At the hybrid DFT (HSE06) level, a C-on-N substitution in boron nitride (F-43m, cubic) (chemical potentials referenced to the elemental phases) (remark: not checked against measurements) shows a midgap formation energy of 3.06 eV, a stable charge state q at midgap EF of -1 e, a formation energy in the 0 charge state with the Fermi level at the valence band maximum of 4.89 eV and a formation energy in the -1 charge state with the Fermi level at the valence band maximum of 5.95 eV. At the hybrid DFT (HSE06) level, the W interstitial in bixbyite yttrium sesquioxide (chemical potentials referenced to the elemental phases) (remark: a lower state may be missing; a hybrid suits this metal reservoir poorly; not checked against measurements) shows a midgap formation energy of 4.19 eV, a stable charge state q at midgap EF of 3 e, a formation energy in the +5 charge state with the Fermi level at the valence band maximum of -8.04 eV, a formation energy in the +4 charge state with the Fermi level at the valence band maximum of -6.31 eV, a formation energy in the +3 charge state with the Fermi level at the valence band maximum of -4.29 eV and a formation energy in the +2 charge state with the Fermi level at the valence band maximum of -1.01 eV.